Relaxed structures from a DFT study of SiH3Cl adsorbed on Si-terminated PtSi(011) (axes b < a < c) precovered with 4.4 PF3 per nm²

They can include metastable forms and reference structures, such as a clean host or a free molecule. Learned potentials proposed many of the starting structures, and made any amorphous part.

A slab (F21P7Pt48Si48), relaxed in rev-vdW-DF2 with the first 48 atoms held:
124
Lattice="13.2958 0 0 -5.9615 11.8844 0 0 0 27.5" pbc="T T F"
Si 6.135 1.099 6
Si 12.101 1.52 6
Si 1.321 4.07 6
Si 7.286 4.491 6
Si -3.494 7.041 6
Si 2.472 7.462 6
Si 4.988 10.012 6
Si -2.342 10.433 6
Pt 3.877 0.831 6.859
Pt 8.06 2.352 6.859
Pt -0.938 3.802 6.859
Pt 3.245 5.323 6.859
Pt 7.544 6.773 6.859
Pt -1.569 8.294 6.859
Pt 2.729 9.744 6.859
Pt 6.912 11.265 6.859
Pt 10.164 0.376 7.21
Pt 1.167 1.826 7.21
Pt 5.35 3.347 7.21
Pt 9.648 4.797 7.21
Pt 0.535 6.318 7.21
Pt 4.834 7.768 7.21
Pt -4.279 9.289 7.21
Pt 0.019 10.739 7.21
Si 7.906 0.108 8.069
Si 10.422 2.658 8.069
Si 3.091 3.079 8.069
Si 5.607 5.629 8.069
Si -1.723 6.051 8.069
Si 0.793 8.601 8.069
Si 6.758 9.022 8.069
Si -4.021 11.572 8.069
Si 4.608 0.151 9.099
Si 7.124 2.701 9.099
Si -0.206 3.122 9.099
Si 2.31 5.672 9.099
Si 8.275 6.093 9.099
Si -2.505 8.643 9.099
Si 3.461 9.065 9.099
Si 5.977 11.615 9.099
Pt 0.567 0.984 9.958
Pt 4.866 2.433 9.958
Pt 9.049 3.955 9.958
Pt 0.051 5.405 9.958
Pt 4.234 6.926 9.958
Pt 8.533 8.376 9.958
Pt -0.58 9.897 9.958
Pt 3.719 11.347 9.958
Pt 1.535 7.901 10.243
Pt 6.966 0.503 10.269
Pt 11.155 1.951 10.254
Pt 2.156 3.489 10.286
Pt 6.339 4.927 10.275
Pt -2.651 6.431 10.289
Pt 5.822 9.427 10.277
Pt -3.294 10.864 10.275
Si 2.883 1.301 11.009
Si 6.566 7.242 11.017
Si 1.753 10.205 11.009
Si -1.932 4.255 11.073
Si 8.931 1.639 11.259
Si 4.117 4.618 11.291
Si -0.694 7.582 11.251
Si 7.781 10.557 11.293
Si 5.604 1.581 12.221
Si 0.821 4.569 12.226
Si 4.485 10.51 12.247
Si -0.382 1.13 12.315
Si 8.126 4.074 12.292
Si 3.331 7.035 12.308
Si 9.307 7.517 12.261
Si -1.542 9.994 12.307
Pt 1.637 2.403 12.917
Pt 5.33 8.344 12.909
Pt 0.47 11.278 12.874
Pt 3.656 0.294 12.997
Pt 10.556 0.886 13.02
Pt 5.731 3.822 13.025
Pt 10.157 5.355 12.988
Pt 7.351 6.233 13.013
Pt 0.96 6.833 12.973
Pt 2.543 9.212 13.003
Pt -1.142 3.297 13.107
Pt -3.899 9.767 13.06
Pt 7.919 1.899 13.584
Pt -1.642 7.857 13.618
Pt 3.183 4.937 13.698
Pt 6.838 10.887 13.668
Si 3.793 2.497 14.128
Si 7.463 8.444 14.147
Si 2.621 11.395 14.143
Si 10.003 3.205 14.217
Si -0.808 5.5 14.171
Si 0.459 9.183 14.218
Si 1.618 0.295 14.262
Si 5.293 6.239 14.264
P 7.234 2.218 15.738
P 2.472 5.201 15.83
P -2.31 7.923 15.786
P 6.184 11.297 15.797
F 11.711 0.863 16.209
P 2.792 1.375 16.202
F 6.559 3.559 16.184
F -3.478 6.972 16.223
P 6.397 7.391 16.192
P 1.563 10.276 16.19
F 6.174 1.219 16.323
F 1.784 6.529 16.286
F 1.416 4.184 16.394
F -2.824 9.258 16.416
F 4.974 10.492 16.385
F 2.478 9.066 16.642
F 3.55 0.071 16.691
F 7.077 6.096 16.809
F 8.324 2.144 16.86
F -1.255 7.527 16.875
F 7.228 11.049 16.934
F 3.551 5.102 16.958
F 5.068 7.539 17.072
F 1.525 1.406 17.181
F 3.618 2.368 17.182
F 7.204 8.396 17.176
F 0.298 10.074 17.163
F 2.22 11.341 17.213
